Calculations on chalcopyrite BeGeP$_2$ (temperature: 300, bands: hse06, carriers: holes, doping: 19) with phonons at Γ and the response to a field (r2SCAN) yield an ε$_s$ (AMSET input) of 10.7 and an effective polar phonon frequency in energy units of 46 meV.

Calculations on Zn2GaO2N (space group Cmc21) (temperature: 600, bands: hse06, carriers: electrons, doping: 19) with phonons at Γ and the response to a field (r2SCAN) yield an ε$_s$ (AMSET input) of 9.5 and an effective polar phonon frequency in energy units of 73 meV.

Calculations on tetragonal Al5 Cu1 Te8 (space group P-42m, #111) with phonons at Γ and the response to a field (r2SCAN+rVV10) yield an ε$_s$ (AMSET input) of 9.9 and an effective polar phonon frequency in energy units of 32 meV.

With phonons at Γ and the response to a field (r2SCAN+rVV10), we obtain for orthorhombic Ge1 Te4 Zr1 (space group Cmc2$_1$, #36) (temperature: 600, bands: hse06, carriers: holes, doping: 19) an ε$_s$ (AMSET input) of 16.7 and an effective polar phonon frequency in energy units of 15 meV.

With phonons at Γ and the response to a field (r2SCAN+rVV10), we obtain for trigonal Pb2 S1 Sb2 Te4 (space group P-3m1, #164) an ε$_s$ (AMSET input) of 166.8 and an effective polar phonon frequency in energy units of 19 meV.

With phonons at Γ and the response to a field (r2SCAN+rVV10), we obtain for monoclinic Ag1 Ga1 S1 Te1 (space group Cc, #9) an ε$_s$ (AMSET input) of 10.8 and an effective polar phonon frequency in energy units of 28 meV.

Calculations on monoclinic Hg1 Mg2 Te3 (space group Cc, #9) with phonons at Γ and the response to a field (r2SCAN+rVV10) yield an ε$_s$ (AMSET input) of 10.6 and an effective polar phonon frequency in energy units of 16 meV.

Calculations on tetragonal Ag1 Ga1 S4 Zn2 (space group I-4, #82) (temperature: 600, bands: hse06, carriers: holes, doping: 19) with phonons at Γ and the response to a field (r2SCAN+rVV10) yield an ε$_s$ (AMSET input) of 8.7 and an effective polar phonon frequency in energy units of 40 meV.